{"compound": "methylated a-SiO2 slab modeling SiOCH, bearing 2.8 Si-CH3 groups and 1.4 OH groups per nm²", "system": "reaction O-H* + BCl3 → O-BCl2* + HCl, 1.45 nm² cell", "method": "r2SCAN+rVV10", "remark": "one patch of a glass that a learned potential made; the slab may have a lower form", "Bader atomic charge of the O atom taking part in the reaction, at the transition state [e]": -1.58, "Bader atomic charge of the H atom taking part in the reaction, at the transition state [e]": 0.56, "Bader atomic charge of the B atom taking part in the reaction, at the transition state [e]": 2.16, "Bader atomic charge of the Cl atom taking part in the reaction, at the transition state [e]": -0.54}
{"compound": "amorphous Al2O3 with 7.2 OH/nm²", "system": "reaction O-H* + WF6 → O-WF5* + HF at a full inhibitor layer of acetic acid (bound by AcOH + OH* → C2H3O2* + H2O; 5.4 per nm²), less one molecule per cell,, 1.11 nm² cell", "method": "r2SCAN+rVV10", "remark": "one patch of a glass that a learned potential made; the reference layer relaxed to a lower form; the slab has a lower form", "Bader atomic charge of the O atom taking part in the reaction, at the transition state [e]": -1.46, "Bader atomic charge of the H atom taking part in the reaction, at the transition state [e]": 0.68, "Bader atomic charge of the W atom taking part in the reaction, at the transition state [e]": 3.40, "Bader atomic charge of the F atom taking part in the reaction, at the transition state [e]": -0.73}
{"compound": "amorphous HfO2 with 6.7 OH per nm²", "system": "reaction O-H* + Hf(NMe2)4 → O-Hf(NMe2)3* + HNMe2 (Hf(NMe2)4 = tetrakis(dimethylamido)hafnium) at a full inhibitor layer of acetylacetone (enol) (bound by Hacac + OH* → C5H7O2* + H2O; 3.3 per nm²), less one molecule per cell,, 1.19 nm² cell", "method": "r2SCAN+rVV10", "remark": "a surface atom is drawn up, over an unknown barrier; an unconfirmed saddle; one patch of a glass that a learned potential made", "Bader atomic charge of the O atom taking part in the reaction, at the transition state [e]": -1.32, "Bader atomic charge of the H atom taking part in the reaction, at the transition state [e]": 0.55, "Bader atomic charge of the Hf atom taking part in the reaction, at the transition state [e]": 2.51, "Bader atomic charge of the N atom taking part in the reaction, at the transition state [e]": -1.26}